Calculated properties

LiAlNi₄Se₈ in F4̄3m, #216 / GGA-PBEsol / DOS within ~0.4 eV of E_F: 0.607 states/eV per atom
Al₈N₅P₃ in P3m1, #156 / rSCAN / DOS within ~0.4 eV of E_F: 0.039 states/eV per atom
Zr4Al3C6 in P63/mmc, -1% uniaxial strain along [11-20] / GGA-PBEsol / DOS within ~0.4 eV of E_F: 0.098 states/eV per atom / strain energy per atom: 1.499 meV per atom / uniaxial stress σ (positive in tension): -3.925 GPa
IrCu₅Al₆ in Pmmm, #47 / r²SCAN / DOS within ~0.4 eV of E_F: 0.212 states/eV per atom
Ta₄WVC₆ in P3m1, #156, -3.6% biaxial strain in the (0001) plane / GGA-PBEsol / DOS within ~0.4 eV of E_F: 0.369 states/eV per atom
ScMn₄Al₈ in I4/mmm, #139, +1.5% uniaxial strain along [100], other dimensions held / r²SCAN / DOS within ~0.4 eV of E_F: 0.571 states/eV per atom
wolframite-type iron tungstate, +2% uniaxial strain along [001] / GGA-PBE (remark: doubtful) / DOS within ~0.4 eV of E_F: 0.468 states/eV per atom / spin polarization P close to the Fermi level: -99.60 %
PbSi₆C₇ in R3m, #160, -0.5% biaxial strain in the (0001) plane / GGA-PBEsol / DOS within ~0.4 eV of E_F: 0.039 states/eV per atom / strain energy per atom: 0.930 meV per atom / average in-plane stress (tensile positive): -2.551 GPa
CoWP in Pnma / revPBE (remark: doubtful: the average over energy may be far from the value at the Fermi level itself, and can even change the other way) / DOS within ~0.4 eV of E_F: 0.636 states/eV per atom
WMo₆C₇ in Cm, #8 / GGA-PBE / DOS within ~0.4 eV of E_F: 0.220 states/eV per atom
hexagonal close-packed nickel, spins alternating (0001) planes / vdW-DF-cx (remark: doubtful) / DOS within ~0.4 eV of E_F: 2.299 states/eV per atom
NbMo₃N₄ in C2/m, #12, +1% biaxial strain in the (010) plane, other dimensions held / r²SCAN / DOS within ~0.4 eV of E_F: 0.440 states/eV per atom
ZrV5CN5 in P3m1, +2% biaxial strain in the (0001) plane / GGA-PBEsol / DOS within ~0.4 eV of E_F: 0.501 states/eV per atom / strain energy per atom: 14.07 meV per atom / average in-plane stress (tensile positive): 12.13 GPa
Ti3TaAl8 in Imm2, -1% biaxial strain in the (010) plane / GGA-PBEsol / DOS within ~0.4 eV of E_F: 0.465 states/eV per atom / strain energy per atom: 2.566 meV per atom / average in-plane stress (tensile positive): -2.499 GPa
La₅Sb₃ in P6₃/mcm, #193 / GGA-PBE / DOS within ~0.4 eV of E_F: 1.044 states/eV per atom
Zr₃Ti₄N₇ in C2/m, #12, -0.8% uniaxial strain along [001] / r2SCAN+SOC / DOS within ~0.4 eV of E_F: 0.391 states/eV per atom
Pd₈In₂Se in P4/mmm, #123, +2.25% shear strain between [100] and [001] / LDA / DOS within ~0.4 eV of E_F: 0.358 states/eV per atom / strain energy per atom: 1.912 meV per atom / shear component of the stress tensor: 1.753 GPa
MoW₂S₉ in Cmmm, #65, at 2 GPa / r²SCAN / DOS within ~0.4 eV of E_F: 0.547 states/eV per atom
ordered NbWS₀.₅Se₃.₅ in Pm, #6, +1% biaxial strain in the (001) plane / PBE+D3(BJ) / DOS within ~0.4 eV of E_F: 0.444 states/eV per atom / strain energy per atom: 2.393 meV per atom / average in-plane stress (tensile positive): 2.010 GPa
AuO2 in Fd-3m / GGA-PBE (remark: doubtful) / DOS within ~0.4 eV of E_F: 0.906 states/eV per atom
ZrMn₄Al₈ in I4/mmm, #139 / BLYP / DOS within ~0.4 eV of E_F: 0.750 states/eV per atom
AgCu₂Al in Imm2, #44, -1.6% uniaxial strain along [001] / GGA-PBEsol / DOS within ~0.4 eV of E_F: 0.290 states/eV per atom / uniaxial stress σ (positive in tension): -0.972 GPa
TaNbC2 in C2/m, on the lattice of TaWC2 / r²SCAN / DOS within ~0.4 eV of E_F: 0.318 states/eV per atom
Ru2Rh3CoAl6 in Pmmm, -3% uniaxial strain along [001] / r²SCAN / DOS within ~0.4 eV of E_F: 0.275 states/eV per atom / strain energy per atom: 12.16 meV per atom / uniaxial stress σ (positive in tension): -10.05 GPa